Calculated properties

HSE06 hybrid DFT gives an O dangling bond (backed by one Si) with added H near the interface of SiO2 on Si(001) (model 2) (3.8 Å into the amorphous SiO2 from interface 2) (remark: one site in one model) an integrated spin density in charge state 0 of 0.00 μ_B. HSE06 hybrid DFT gives N2 on S's site in free-standing monolayer 2H-WS2 (remark: the same atoms are lower as another defect; such sites, shapes and spins missed their lab check) a total spin magnetisation (q = +1) of 1 μ_B, a total spin magnetisation (q = 0) of 2 μ_B and a total spin magnetisation (q = -1) of 1 μ_B. HSE06 hybrid DFT gives palladium atom replacing tungsten in a free-standing 2H-WSe₂ monolayer (remark: the spin is unsure; may be a broken-symmetry spin state; such sites, shapes and spins missed their lab check) a total spin magnetisation (q = 0) of 0.0 μ_B. HSE06-D3(BJ) on r2SCAN+rVV10 geometries gives one Si atom on defective freestanding ML h-BN (single V_N) (the relaxed defect's two sides differ, and one is called the upper, where it lands from below) a total m_spin of 1 μ_B and a calculated HOMO–LUMO gap at the Γ point in a periodic sheet of 71 atoms of 2.27 eV. HSE06 hybrid DFT predicts that interstitial C near the interface of SiO2 on 4H-SiC(1-100) (3.9 Å into the 4H-SiC from interface 1, bonded to 1 C + 2 Si at charge +2, bonded to 1 C + 3 Si at charge -2) (remark: one site in one model) has an integrated spin density in charge state 0 of 0.00 μ_B, a shortest bond length of the C atom, to C, charge state 0 of 1.528 Å and an IAO charge of the C atom, charge state 0 of -0.81 e. HSE06 hybrid DFT predicts that O_i near the amorphous SiO₂/amorphous InGaZnO₄ interface, model 2 (1.1 Å into the amorphous InGaZnO4 from interface 2, bonded to 2 In + 1 Zn at charge +2, bonded to 2 In + 1 Zn at charge -2) (remark: one site in one model) has an integrated spin density in charge state -2 of 0.00 μ_B, a shortest bond distance from the O atom, to a neighbouring Zn, charge state -2 of 1.946 Å and an IAO charge of the O atom, charge state -2 of -0.99 e. HSE06 hybrid DFT gives interstitial H near the interface of pseudomorphic Si on Si0.75Ge0.25(001) (8.2 Å into the Si0.75Ge0.25 from interface 1, bonded to 2 Si at charge +1, bonded to 1 Si at charge -1) (remark: one site in one model) an integrated spin density in charge state +1 of 0.00 μ_B, a shortest bond distance from the H atom, to a neighbouring Si, charge state +1 of 1.597 Å and an IAO charge of the H atom, charge state +1 of -0.14 e. HSE06 hybrid DFT gives an adatom of I on free-standing monolayer 2H-MoS2 (remark: such sites, shapes and spins missed their lab check) a total spin magnetisation (q = +1) of 0.0 μ_B, an I–S bond length to the nearest neighbor (q = +1) of 2.38 Å, a vertical height of I above the outermost atomic layer of the monolayer, charge state +1 of 2.30 Å, a Bader charge of the I atom in charge state +1 of 0.28 e, a total spin magnetisation (q = 0) of 1 μ_B and an I–S bond length to the nearest neighbor (q = 0) of 2.91 Å. HSE06 hybrid DFT gives tin ad-atom on a free-standing GaS sheet one layer thick (remark: such sites, shapes and spins missed their lab check) a total spin magnetisation (q = -1) of 1 μ_B, a Sn–S bond length to the nearest neighbor (q = -1) of 2.59 Å, a vertical height of Sn above the outermost atomic layer of the monolayer, charge state -1 of 2.11 Å and a Bader charge of the Sn atom in charge state -1 of 0.57 e. HSE06 hybrid DFT gives N-vacancy defect near the interface between SiO₂ and GaN(1-100) (0.6 Å into the GaN from interface 2, at a site bonded to 3 Ga + 1 Si) (remark: one site in one model; the defect moves or rebonds away from this site) an integrated spin density in charge state +1 of 0.00 μ_B and a min. Si-Ga distance across vacancy (charge state +1) of 2.97 Å. HSE06 hybrid DFT gives an O vacancy with 2 N in place of 2 O beside it near the interface of amorphous HfO₂ on amorphous In₂O₃ (1.3 Å into the amorphous In2O3 from interface 1) (remark: one site in one model) an integrated spin density in charge state +1 of 1 μ_B and a largest local magnetic moment by Hirshfeld analysis, on N, charge state +1 of 0.72 μ_B. HSE06 hybrid DFT predicts that an undercoordinated Ge site (one dangling bond, three bonds to Ge) occupied by N instead of Ge near the interface between a film of Al₂O₃ and its Ge(001) substrate (0.5 Å into the Ge from interface 2, the lower (001) face of Ge against Al2O3) (remark: one site in one model) has an integrated spin density in charge state -1 of 1 μ_B, a shortest bond distance from the N atom, to a neighbouring Ge, charge state -1 of 1.908 Å, an IAO charge of the N atom, charge state -1 of -0.84 e and a largest local magnetic moment by Hirshfeld analysis, on Ge, charge state -1 of 0.09 μ_B. HSE06 hybrid DFT gives a single Sn atom adsorbed on free-standing puckered SnSe monolayer (remark: such sites, shapes and spins missed their lab check) a total spin magnetisation (q = +2) of 0.0 μ_B, a total spin magnetisation (q = +1) of 1 μ_B, a total spin magnetisation (q = 0) of 0.0 μ_B, a total spin magnetisation (q = -1) of 1 μ_B and a total spin magnetisation (q = -2) of 0.0 μ_B. HSE06 hybrid DFT predicts that V_O with added H near the a-Al₂O₃/a-InGaZnO₄ interface (5.1 Å into the amorphous Al2O3 from interface 2) (remark: one site in one model; the passivant doesn't stay bonded at the defect) has an integrated spin density in charge state +2 of 1 μ_B, a shortest bond distance from the H atom, to a neighbouring O, charge state +2 of 0.988 Å, an IAO charge of the H atom, charge state +2 of 0.41 e and a largest local magnetic moment by Hirshfeld analysis, on Al, charge state +2 of 0.39 μ_B. HSE06 hybrid DFT gives BiOCl (monolayer, free-standing), defect: V_Cl (remark: such sites, shapes and spins missed their lab check) a total spin magnetisation (q = +1) of 0.0 μ_B, a total spin magnetisation (q = 0) of 1 μ_B, a total spin magnetisation (q = -1) of 0.0 μ_B and a total spin magnetisation (q = -2) of 1 μ_B. HSE06 hybrid DFT gives substitutional tungsten (W_Ga) with additional hydrogen near the a-Al₂O₃/a-InGa₃Zn₂O₈ heterointerface (0.6 Å into the amorphous InGa3Zn2O8 from interface 1) (remark: one site in one model) an integrated spin density in charge state +2 of 0.00 μ_B.